First-principles data

- wurtzite GaN (P63mc), Cd on Ga's site, charge 0, spin 1/2, about Cs symmetry, nucleus: Ga with 4 N at 1.93 to 1.94 Å, 1.94 Å from the atom with the most spin, mean of 2 alike: r2SCAN on HSE06 geometries quadrupole coupling eQVzz/h of ⁶⁹Ga 8.74 MHz, net spin on the atom (in its Voronoi cell) -0.004 electrons
- β-Ga₂O₃ (C2/m), Ca_Ga-Li_Ga complex, charge -2, spin 1/2, on the Ga site with 4 O at a mean 1.84 Å and the Ga site with 6 O at a mean 2.00 Å, about C1 symmetry, nucleus: Ga with 6 O at 1.93 to 2.03 Å, 1.93 Å from the atom with the most spin: DFT-HSE06 quadrupole coupling eQVzz/h of ⁶⁹Ga 9.72 MHz, field-gradient asymmetry η 0.42, net spin on the atom (in its Voronoi cell) -0.006 electrons, net s spin on the atom (in its PAW sphere) -0.005 electrons, net p spin on the atom (in its PAW sphere) -0.008 electrons, net d spin on the atom (in its PAW sphere) 0.002 electrons